Simulation summary

| Crystal | System | Theory | Remark | Result |
|---|---|---|---|---|
| gaseous IrCp(C2Me2)⁻ | doublet, anion of: (2-butyne)(cyclopentadienyl)iridium | ωB97X-D3(BJ) | - | shortest centre–ligand Ir–C bond distance 1.987 Å; longest Ir–C distance from the central atom to a ligand 2.317 Å; C2Me2-Ir-Cp angle 180 degrees |
| gaseous Ir(EtCp)(CO)2⁻ | doublet, anion of: dicarbonyl(ethylcyclopentadienyl)iridium | ωB97X-D3(BJ) | - | shortest centre–ligand Ir–C bond distance 1.817 Å; longest Ir–C distance from the central atom to a ligand 2.512 Å; carbon–iridium–carbon angle 98 deg; smallest C-Ir-EtCp angle 128 degrees; largest C-Ir-EtCp angle 135 degrees |
| gaseous Ir(MeCp)(CO) | name: carbonyl(methylcyclopentadienyl)iridium | ωB97X-D3(BJ) | a ground state's spin is unsure | shortest centre–ligand Ir–C bond distance 1.864 Å; longest Ir–C distance from the central atom to a ligand 2.267 Å; C-Ir-MeCp angle 140 degrees |
| gaseous Ir(EtCp)⁻ | quartet, anion of: (ethylcyclopentadienyl)iridium | ωB97X-D3(BJ) | - | shortest centre–ligand Ir–C bond distance 2.245 Å; longest Ir–C distance from the central atom to a ligand 2.266 Å |